{"formula": "tetragonal AlNb4", "sg": "I4/m", "case": "in the unit cell of AlW4", "xc": "r²SCAN", "electronic density of states near the Fermi level (within about 0.2 eV) [states/eV per atom]": 0.956}
{"formula": "rhombohedral ordered Ge0.5Si3.5C", "sg": "R3m", "case": "(0001) in-plane biaxial strain of -3%", "xc": "r²SCAN", "atomic volume [Å³/atom]": 15.7}